First-principles data

compound; case; theory; remark; result
amorphous oxide with a metal composition of In:Ga:Zn = 1:4:1; "O atom (bonded to 3 Ga; to 1 In, 2 Ga and 1 Zn without the defect; 3.70 Å from the defect) at an O vacancy (charge +2; the missing O was bonded to 1 In, 1 Ga and 1 Zn; nearest metals Ga at 2.0 Å, Zn at 2.3 Å, In at 2.8 Å, Ga at 3.1 Å and Zn at 3.1 Å)"; HSE06 on r2SCAN geometries; "such values missed their lab check; a learned potential made the glass; includes a lasting rearrangement of the glass"; C_Q(¹⁷O) 4.32 MHz
amorphous In-Ga oxide (In:Ga = 1:2); "O atom (bonded to 2 In and 2 Ga; 3.34 Å from the defect) at interstitial H (charge -1; as a hydroxyl; nearest metals Ga at 2.3 Å, In at 2.5 Å, In at 2.5 Å, In at 2.8 Å and Ga at 3.1 Å)"; HSE06 on r2SCAN geometries; "such values missed their lab check; a learned potential made the glass; metals trap two of the electrons, and in HSE06 such forms are almost never as stable as charge +1; includes a lasting rearrangement of the glass; the sign means little, as η is near 1"; C_Q(¹⁷O) 2.16 MHz
amorphous oxide with a metal composition of In:Ga:Zn = 2:3:1; "O atom (bonded to 1 In, 1 Ga and 1 Zn; 3.68 Å from the defect) at interstitial H (charge +1; as a hydroxyl; nearest metals Ga at 2.5 Å, In at 2.7 Å, In at 2.9 Å, Zn at 3.1 Å and Ga at 3.1 Å)"; HSE06 on r2SCAN geometries; "such values missed their lab check; a learned potential made the glass"; C_Q(¹⁷O) 5.01 MHz
amorphous indium gallium oxide with an atomic In:Ga ratio of 1:5; "O atom (neighbours Ga at 1.87 Å (which has 4 O), Ga at 1.90 Å (4 O), Ga at 2.03 Å (4 O); 2.38 Å from the defect) at an O vacancy (charge 0; the missing O was bonded to 1 In and 2 Ga; nearest metals Ga at 1.4 Å, In at 1.7 Å, Ga at 2.6 Å, Ga at 3.5 Å and Ga at 3.5 Å)"; HSE06 on r2SCAN geometries; "such values missed their lab check; a learned potential made the glass; includes a lasting rearrangement of the glass"; "C_Q(¹⁷O) 5.39 MHz; ηQ 0.52"
amorphous indium gallium oxide with an atomic In:Ga ratio of 2:1; "O atom (bonded to 3 In; 3.65 Å from the defect) at an O vacancy (charge +2; the missing O was bonded to 2 In and 1 Ga; nearest metals Ga at 2.0 Å, In at 2.0 Å, In at 2.5 Å, In at 3.4 Å and In at 3.4 Å)"; HSE06 on r2SCAN geometries; "such values missed their lab check; a learned potential made the glass"; C_Q(¹⁷O) 5.90 MHz
amorphous gallium zinc oxide with an atomic Ga:Zn ratio of 2:1; "O atom (bonded to 2 Ga and 1 Zn; 3.20 Å from the defect) at an O vacancy with one H 2.0 Å away (charge -1; as H on metal; the missing O was bonded to 2 Ga and 2 Zn; the metals nearest to the vacant site are Ga at 1.5 Å, Zn at 1.6 Å, Ga at 2.0 Å, Zn at 2.7 Å and Zn at 2.8 Å)"; HSE06 on r2SCAN geometries; "such values missed their lab check; a learned potential made the glass; metals trap two of the electrons"; C_Q(¹⁷O) 5.52 MHz
amorphous indium zinc oxide with an atomic In:Zn ratio of 5:1; "O atom (bonded to 4 In; 2.55 Å from the defect) at an O vacancy holding two H (charge 0; as two H on metals; the missing O was bonded to 2 In and 1 Zn; nearest metals Zn at 1.9 Å, In at 2.2 Å, In at 2.4 Å, Zn at 3.2 Å and In at 3.4 Å)"; LAK on r2SCAN geometries; "such values missed their lab check; a learned potential made the glass; the structure isn't a minimum in HSE06"; C_Q(¹⁷O) -3.23 MHz
amorphous indium gallium oxide with an atomic In:Ga ratio of 1:1; "O atom (bonded to 3 Ga; 1.66 Å from the defect) at interstitial H (charge -1; as a hydroxyl; nearest metals Ga at 2.4 Å, In at 2.5 Å, In at 2.6 Å, Ga at 2.6 Å and Ga at 2.8 Å)"; LAK on r2SCAN geometries; "such values missed their lab check; a learned potential made the glass; it may ionize in a larger cell; metals trap two of the electrons, and in HSE06 such forms are almost never as stable as charge +1; includes a lasting rearrangement of the glass"; C_Q(¹⁷O) 4.55 MHz
amorphous gallium zinc oxide with an atomic Ga:Zn ratio of 5:1; "O atom (bonded to 3 Ga; 3.81 Å from the defect) at an O vacancy holding one H (charge -1; as H on metal; the missing O was bonded to 2 Ga and 2 Zn; nearest metals Zn at 1.6 Å, Ga at 1.8 Å, Ga at 2.1 Å, Zn at 2.2 Å and Ga at 3.2 Å)"; HSE06 on r2SCAN geometries; "such values missed their lab check; a learned potential made the glass; metals trap two of the electrons"; C_Q(¹⁷O) 5.80 MHz
amorphous indium zinc oxide with an atomic In:Zn ratio of 1:1; "O atom (bonded to 3 In and 2 Zn; 3.31 Å from the defect) at an O vacancy holding one H (charge +1; as H on metal; the missing O was bonded to 3 In; nearest metals In at 1.9 Å, In at 2.3 Å, In at 2.6 Å, Zn at 3.3 Å and Zn at 3.3 Å)"; r2SCAN; "such values missed their lab check; a learned potential made the glass; includes a lasting rearrangement of the glass; the sign means little, as η is near 1"; "C_Q(¹⁷O) -0.91 MHz; ηQ 0.93"
amorphous indium zinc oxide with an atomic In:Zn ratio of 1:2; "O atom (bonded to 2 In and 2 Zn; to 3 In and 1 Zn without the defect; 2.94 Å from the defect) at an O vacancy (charge +2; the missing O was bonded to 2 In and 2 Zn; nearest metals In at 2.4 Å, In at 2.4 Å, Zn at 2.5 Å, Zn at 2.5 Å and Zn at 2.8 Å)"; LAK on r2SCAN geometries; "such values missed their lab check; a learned potential made the glass; includes a lasting rearrangement of the glass"; C_Q(¹⁷O) -1.74 MHz
amorphous gallium zinc oxide with an atomic Ga:Zn ratio of 1:1; "O atom (bonded to 1 Ga and 3 Zn; 3.86 Å from the defect) at an O vacancy holding two H (charge +2; as one H on metal and a hydroxyl; the missing O was bonded to 2 Ga and 1 Zn; nearest metals Ga at 1.8 Å, Zn at 2.2 Å, Ga at 2.9 Å, Zn at 3.1 Å and Ga at 3.2 Å)"; r2SCAN; "such values missed their lab check; a learned potential made the glass"; "C_Q(¹⁷O) -2.59 MHz; ηQ 0.15"